compound & case & functional & remark & initial-state O 1s core-level shift (CLS) from the mean O binding energy in the defect-free film [eV] & initial-state O 1s core-level shift (CLS) from the same atom's binding energy in the pristine structure [eV] \\
\hline
In-Ga-Zn oxide (amorphous, 2:1:1 metal atomic ratio) & O atom (bonded to 1 In and 2 Ga; 3.14 Å from the defect) at an O vacancy (charge 0; the missing O was bonded to 1 In and 2 Ga; nearest metals Ga at 1.1 Å, Ga at 1.7 Å, In at 2.6 Å, In at 3.0 Å and Zn at 3.3 Å) & r²SCAN & not checked against measurements; a learned potential made the glass; with the core hole its sign may differ & -0.33 & -0.30 \\
amorphous In-Ga-Zn oxide (In:Ga:Zn = 1:1:4) & O atom (bonded to 1 Ga and 2 Zn; to 1 Ga and 3 Zn without the defect; 2.90 Å from the defect) at an O vacancy with one H 3.6 Å away (charge -1; as H on metal; the missing O was bonded to 2 In and 2 Zn; the metals nearest to the vacant site are In at 1.8 Å, In at 2.1 Å, Zn at 2.3 Å, Zn at 2.4 Å and In at 3.5 Å) & r²SCAN & not checked against measurements; a learned potential made the glass; it may ionize in a larger cell; metals trap two of the electrons, and in HSE06 such forms are almost never as stable as charge +1; without the cell's charged background, about 0.2 eV higher per unit of positive charge; with the core hole its sign may differ & -0.07 & 0.00 \\
amorphous In-Zn oxide (In:Zn = 2:1) & O atom (bonded to 1 In and 2 Zn; 3.65 Å from the defect) at an O vacancy (charge 0; the missing O was bonded to 3 In and 1 Zn; nearest metals Zn at 1.8 Å, In at 1.8 Å, In at 2.5 Å, In at 2.7 Å and Zn at 3.8 Å) & r²SCAN & not checked against measurements; a learned potential made the glass; with the core hole its sign may differ & -0.19 & -0.24 \\
amorphous Ga-Zn-O with Ga:Zn = 2:1 & O atom (bonded to 2 Ga and 1 Zn; 3.57 Å from the defect) at interstitial H (charge +1; as a hydroxyl; nearest metals Ga at 2.3 Å, Zn at 2.6 Å, Zn at 2.6 Å, Ga at 3.0 Å and Zn at 3.3 Å) & r²SCAN & not checked against measurements; a learned potential made the glass; without the cell's charged background, about 0.2 eV higher per unit of positive charge; with the core hole its sign may differ & -0.12 & 0.11 \\
amorphous Ga-Zn oxide (Ga:Zn = 1:5) & O atom (bonded to 2 Ga and 2 Zn; 3.13 Å from the defect) at an O vacancy holding one H (charge +1; as H on metal; the missing O was bonded to 1 Ga and 2 Zn; nearest metals Zn at 1.7 Å, Zn at 1.8 Å, Ga at 2.9 Å, Zn at 3.0 Å and Zn at 3.5 Å) & r²SCAN & not checked against measurements; a learned potential made the glass; without the cell's charged background, about 0.2 eV higher per unit of positive charge; with the core hole its sign may differ & 0.94 & 0.03 \\
amorphous Ga-Zn oxide (Ga:Zn = 1:1) & O atom (bonded to 1 Ga and 3 Zn; 2.92 Å from the defect) at an O vacancy holding one H (charge -1; as H on metal; the missing O was bonded to 1 Ga and 3 Zn; nearest metals Ga at 1.8 Å, Zn at 2.6 Å, Zn at 2.6 Å, Zn at 2.7 Å and Ga at 2.8 Å) & r²SCAN & not checked against measurements; a learned potential made the glass; metals trap two of the electrons; includes a lasting rearrangement of the glass; without the cell's charged background, about 0.2 eV higher per unit of positive charge; with the core hole its sign may differ & 0.72 & -0.21 \\
In-Ga-Zn oxide (amorphous, 3:1:1 metal atomic ratio) & O atom (bonded to 1 In, 1 Ga and 1 Zn; 3.99 Å from the defect) at interstitial H (charge +1; as a hydroxyl; nearest metals In at 2.5 Å, Ga at 2.6 Å, In at 2.7 Å, In at 2.7 Å and In at 2.7 Å) & r²SCAN & not checked against measurements; a learned potential made the glass; without the cell's charged background, about 0.2 eV higher per unit of positive charge; with the core hole its sign may differ & -0.16 & 0.04 \\
amorphous In-Ga-O with In:Ga = 1:5 & O atom (bonded to 3 Ga; 3.13 Å from the defect) at an O vacancy holding one H (charge -1; as H on metal; the missing O was bonded to 3 Ga; nearest metals Ga at 1.8 Å, Ga at 1.8 Å, Ga at 2.6 Å, Ga at 3.4 Å and Ga at 3.5 Å) & r²SCAN & not checked against measurements; a learned potential made the glass; metals trap two of the electrons, and in HSE06 such forms are almost never as stable as charge +1; includes a lasting rearrangement of the glass; without the cell's charged background, about 0.2 eV higher per unit of positive charge; with the core hole its sign may differ & 0.72 & 0.13 \\